Simulation summary

bare NiAl(110) surface, C atom (bonded to 2 H, N and C; one of 2 alike) of intact adsorbed SiH3(NEt2), adsorption density 1.08 nm⁻² / PBEsol ΔSCF on r²SCAN+rVV10 geometries (remark: not checked against measurements; the hole is probably overscreened in this small cell) / core-level C 1s binding-energy shift (relative to C bonded to 2 H, N and C in gaseous SiH3(NEt2), after adding the adsorbate-free surface's work function) -0.74 eV
hydroxylated monoclinic ZrO2(-111), with 4.5 bridging OH per nm², C atom (bonded to 3 H and Si; one of 3 alike) of intact adsorbed SiMe3Cl, coverage 0.75 per nm² / HSE06 ΔSCF on r²SCAN+rVV10 geometries (remark: not checked against measurements; at best metastable, as a reacted form is lower) / C 1s XPS chemical shift vs. C bonded to 3 H and one Si in gas-phase TMCS -0.28 eV
amorphous HfO2 with 6.7 OH per nm², C atom (bonded to 3 H and Si; one of 2 alike) of intact adsorbed SiMe2(NMe2)2, coverage 0.84 per nm² / r²SCAN ΔSCF on r²SCAN+rVV10 geometries (remark: not checked against measurements; one small patch, and a learned potential made the glass) / C 1s photoemission peak shift on the binding-energy scale, taking C coordinated to 3 H and one Si in vapor-phase SiMe2(NMe2)2 as zero -0.92 eV / C 1s BE shift (initial-state only, vs. C bound to 3 H and Si in (Me2N)2SiMe2 gas) 0.19 eV / ΔE_final(C 1s) (screening part of the BE shift, vs C bonded to 3 H and Si in gas-phase SiMe2(NMe2)2) -1.11 eV
AlN(10-10) with one NH2 on each surface Al atom and one H on each surface N atom, C atom (in C4H10AlO; bonded to 3 H and Al) of the adsorbed product of the step N-H* + AlMe2(OiPr) → N-AlMe(OiPr)* + CH4, adsorption density 1.08 nm⁻² / HSE06 ΔSCF on r²SCAN+rVV10 geometries (remark: not checked against measurements; the product may have lower forms) / chemical shift of the carbon 1s binding energy relative to carbon bound to 3 H and Al in dimethylaluminium isopropoxide vapour -1.67 eV
bare GaN(10-10) surface, C atom (in C2H6ClSi; bonded to 3 H and Si; one of 2 alike) of reacted SiMe3Cl (split into C2H6ClSi (on Ga and N) and CH3 (on Ga)), adsorption density 1.01 nm⁻² / PBEsol ΔSCF on r²SCAN+rVV10 geometries (remark: not checked against measurements; other products may be lower) / C 1s XPS chemical shift vs. C bonded to 3 H and one Si in gas-phase TMCS -0.80 eV
(101) face of alpha-cristobalite SiO2 carrying 4.9 hydroxyls per square nanometre as single silanols, C atom (in C4H12N, which has no bond to the surface; bonded to 3 H and C; one of 2 alike) of reacted HNEt2 (turned into C4H12N (with H from the slab, with no bond to the surface)), adsorption density 0.61 nm⁻² / HSE06 ΔSCF on r²SCAN+rVV10 geometries (remark: not checked against measurements; other products may be lower) / core-level C 1s binding-energy shift (relative to C bonded to 3 H and C in gaseous HNEt2) 0.39 eV
a-InGaZnO4 (6.9 OH/nm²), C atom (in C6H15O3Si; bonded to 2 H, O and C; C-O 1.44 Å, C-C 1.51 Å; one of 2 alike) of the adsorbed product of the step O-H* + Si(OEt)4 → O-Si(OEt)3* + EtOH, adsorption density 0.86 nm⁻² / PBEsol ΔSCF on r²SCAN+rVV10 geometries (remark: not checked against measurements; one small patch, and a learned potential made the glass; the surface is metastable, as it has a lower form; the product may have lower forms) / core-level C 1s binding-energy shift (relative to C bonded to 2 H, O and C in gaseous Si(OEt)4) -0.55 eV
bare RuAl(110), C atom (bonded to O and 2 C, and to Ru of the surface; one of 2 alike) of intact adsorbed hexafluoroacetylacetone (enol), coverage 1.00 per nm² / r²SCAN ΔSCF on r²SCAN+rVV10 geometries (remark: not checked against measurements) / core-level C 1s binding-energy shift (relative to C bonded to O and 2 C in gaseous Hhfac, 1.31, 1.36 and 1.52 Å from its heavy neighbours, after adding the adsorbate-free surface's work function) -3.82 eV / initial-state part of the C 1s shift (relative to C bonded to O and 2 C in gaseous Hhfac, 1.31, 1.36 and 1.52 Å from its heavy neighbours, after adding the adsorbate-free surface's work function) -1.06 eV / final-state (screening) part of the C 1s shift (relative to C bonded to O and 2 C in gaseous Hhfac, 1.31, 1.36 and 1.52 Å from its heavy neighbours, after adding the adsorbate-free surface's work function) -2.76 eV
pristine molybdenum (110) substrate, C atom (in C10H9ClHf; bonded to H, 2 C and Hf; one of 7 alike) of reacted HfCp2Cl2 (split into C10H9ClHf (on Mo), H (on Mo) and Cl (on Mo)), adsorption density 0.89 nm⁻² / RPBE ΔSCF on r²SCAN+rVV10 geometries (remark: not checked against measurements; other products may be lower) / core-level C 1s binding-energy shift (relative to C bonded to H, 2 C and Hf in gaseous HfCp2Cl2, after adding the adsorbate-free surface's work function) -1.04 eV
clean (001)-oriented C54 TiSi2 surface, C atom (in C4H10Ga; bonded to 3 H and C; one of 2 alike) of reacted GaEt3 (split into C4H10Ga (on Si and Ti) and C2H5 (on Si and Ti)), adsorption density 0.64 nm⁻² / RPBE ΔSCF on r²SCAN+rVV10 geometries (remark: not checked against measurements; the thin slab distorts; the surface is metastable, as it has a lower form; other products may be lower) / C 1s binding energy shift relative to C bonded to 3 H and C in gas-phase triethylgallium, after adding the work function of the adsorbate-free surface -1.33 eV
pristine iridium (111) substrate, C atom (in C4H10NSi; bonded to 3 H and C; one of 2 alike) of reacted SiH3(NEt2) (split into C4H10NSi (on Ir) and 3 × H (on Ir)), adsorption density 0.98 nm⁻² / RPBE ΔSCF on r²SCAN+rVV10 geometries (remark: not checked against measurements; other products may be lower; the hole is probably overscreened in this small cell; a charge-transfer final state, so the main line may lie higher) / core-level C 1s binding-energy shift (relative to C bonded to 3 H and C in gaseous SiH3(NEt2), after adding the adsorbate-free surface's work function) -0.39 eV
bare Ru(0001), C atom (bonded to O and 2 C, and to Ru of the surface; one of 2 alike) of intact adsorbed acetylacetone (enol), coverage 0.99 per nm² / RPBE ΔSCF on r²SCAN+rVV10 geometries (remark: not checked against measurements) / core-level C 1s binding-energy shift (relative to C bonded to O and 2 C in gaseous Hacac, 1.31, 1.38 and 1.49 Å from its heavy neighbours, after adding the adsorbate-free surface's work function) -1.83 eV
pristine rhodium (111) substrate, C atom (bonded to 3 F and C; C-F 1.34 to 1.35 Å, C-C 1.52 Å) of intact adsorbed hexafluoroacetylacetone (enol), adsorption density 1.01 nm⁻² / PBEsol ΔSCF on r²SCAN+rVV10 geometries (remark: not checked against measurements) / core-level C 1s binding-energy shift (relative to C bonded to 3 F and C in gaseous Hhfac, 1.32, 1.34, 1.35 and 1.54 Å from its heavy neighbours, after adding the adsorbate-free surface's work function) -2.39 eV
pristine tungsten (110) substrate, C atom (in C3H9Si; bonded to 3 H and Si, and to W of the surface; one of 2 alike) of reacted SiMe3Cl (split into C3H9Si (on W) and Cl (on W)), adsorption density 0.88 nm⁻² / PBEsol ΔSCF on r²SCAN+rVV10 geometries (remark: not checked against measurements; other products may be lower) / chemical shift of the carbon 1s binding energy relative to C with 3 H and one Si as neighbours in chlorotrimethylsilane vapour, with the surface's pre-adsorption work function added -1.32 eV
C [Fd-3m], N on C's site next to interstitial H, charge 0, atom: C with 1 N at 1.45 Å and 3 C at 1.51 to 1.56 Å, 1.5 Å from the defect / r²SCAN ΔSCF (remark: such values missed their lab check) / ΔE_B(C 1s) relative to the perfect crystal 0.96 eV / C 1s BE shift due to initial-state effects, relative to the perfect lattice 0.91 eV / core-hole screening component of the carbon 1s XPS chemical shift vs. the defect-free crystal 0.05 eV
bare Co(0001), C atom (in C7H10Pt; bonded to 3 H and C) of reacted Pt(MeCp)Me3 (split into C7H10Pt (on Co) and 2 × CH3 (on Co)), coverage 1.19 per nm² / PBEsol ΔSCF on r²SCAN+rVV10 geometries (remark: not checked against measurements; other products may be lower; the hole is probably overscreened in this small cell; a charge-transfer final state, so the main line may lie higher) / core-level C 1s binding-energy shift (relative to C bonded to 3 H and C in gaseous Pt(MeCp)Me3, after adding the adsorbate-free surface's work function) -0.52 eV
(0001)-oriented α-Al2O3 with its surface hydroxylated to 15.3 bridging OH per nm², C atom (bonded to 3 H and Al; one of 2 alike) of intact adsorbed AlMe2F, adsorption density 0.73 nm⁻² / PBEsol ΔSCF on r²SCAN+rVV10 geometries (remark: not checked against measurements) / core-level C 1s binding-energy shift (relative to C bonded to 3 H and Al in gaseous AlMe2F) -2.29 eV
Si(100)-(2×1), with one H on each dimer atom, C atom (in C3H8N; bonded to 2 H, N and C) of the adsorbed product of the step Si-H* + Hf(NEtMe)4 → Si-NEtMe* + HfH(NEtMe)3, coverage 0.85 per nm² / PBEsol ΔSCF on r²SCAN+rVV10 geometries (remark: not checked against measurements; the product may have lower forms) / XPS chemical shift of C 1s vs. C bonded to 2 H, N and C in Hf(NEtMe)4(g) -0.72 eV
bare TiN(100) surface, C atom (in C5H9O2; bonded to 2 O and C) of reacted tBuCOOH (split into C5H9O2 (on Ti) and H (on Ti)), adsorption density 0.86 nm⁻² / r²SCAN ΔSCF on r²SCAN+rVV10 geometries (remark: not checked against measurements; other products may be lower) / core-level C 1s binding-energy shift (relative to C bonded to 2 O and C in gaseous tBuCOOH, after adding the adsorbate-free surface's work function) -4.40 eV / initial-state part of the C 1s shift (relative to C bonded to 2 O and C in gaseous tBuCOOH, after adding the adsorbate-free surface's work function) -0.72 eV / final-state (screening) part of the C 1s shift (relative to C bonded to 2 O and C in gaseous tBuCOOH, after adding the adsorbate-free surface's work function) -3.68 eV
nitrided SiO2 on 4H-SiC(11-20), C atom (bonded to 4 Si at 1.87 to 1.90 Å; 2.2 Å into the 4H-SiC from the interface) in a stack / r²SCAN ΔSCF on HSE06 geometries (remark: atoms' shifts narrowly missed their lab check; one small model of the interface) / C 1s core-level shift with respect to the mean binding energy in the 4H-SiC interior 0.15 eV
hydroxylated anatase TiO2(001) surface (4.7 terminal OH/nm²), C atom (in C2H5S; bonded to 2 H, C and S) of the adsorbed product of the step OH* + EtSH → SEt* + H2O, adsorption density 0.78 nm⁻² / r²SCAN ΔSCF on r²SCAN+rVV10 geometries (remark: not checked against measurements; the real surface's full reconstruction is left out; the product may have lower forms) / core-level C 1s binding-energy shift (relative to C bonded to 2 H, C and S in gaseous EtSH) -1.17 eV / initial-state part of the C 1s shift (relative to C bonded to 2 H, C and S in gaseous EtSH) 0.42 eV / final-state (screening) part of the C 1s shift (relative to C bonded to 2 H, C and S in gaseous EtSH) -1.59 eV
clean (100) surface of germanium with p(2×2) ordering of buckled dimers, C atom (in CH3; bonded to 3 H, and to Ge of the surface) of reacted GaMe3 (split into C2H6Ga (on Ge) and CH3 (on Ge)), adsorption density 0.78 nm⁻² / HSE06 ΔSCF on r²SCAN+rVV10 geometries (remark: not checked against measurements; other products may be lower) / chemical shift ΔE_b of the C 1s core level relative to C with 3 H and one Ga as bonded neighbours in an isolated Ga(CH3)3 molecule -1.03 eV
bare CoSi2(111) slab whose topmost trilayer is Si–Co–Si, C atom (in C4CoO4; bonded to O and Co; C-O 1.14 Å, C-Co 1.78 Å; one of 4 alike) of reacted Co2(CO)8 (split into 2 × C4CoO4 (on Co and Si)), adsorption density 0.91 nm⁻² / PBEsol ΔSCF on r²SCAN+rVV10 geometries (remark: not checked against measurements; other products may be lower) / ΔE_B(C 1s) with Φ of the adsorbate-free surface added, referenced to the C site bonded to O and 2 Co in gaseous Co2(CO)8 -1.56 eV
pristine platinum (111) substrate, C atom (in C5MoO5; bonded to O and Mo; one of 2 alike) of the adsorbed product of the step Mo(CO)6 → Mo(CO)5* + CO*, adsorption density 0.94 nm⁻² / PBEsol ΔSCF on r²SCAN+rVV10 geometries (remark: not checked against measurements; the program warned about the relaxation's electronic state; the product may have lower forms) / C 1s core-level shift (work function of the adsorbate-free surface added) with respect to C bound to O and Mo in gaseous molybdenum hexacarbonyl -1.87 eV
clean NiSi(010) (Pnma setting, b the shortest axis), C atom (bonded to 3 H and N; one of 2 alike) of intact adsorbed HNMe2, adsorption density 0.89 nm⁻² / RPBE ΔSCF on r²SCAN+rVV10 geometries (remark: not checked against measurements; the thin slab distorts; the surface is metastable, as it has a lower form) / core-level C 1s binding-energy shift (relative to C bonded to 3 H and N in gaseous HNMe2, after adding the adsorbate-free surface's work function) -0.51 eV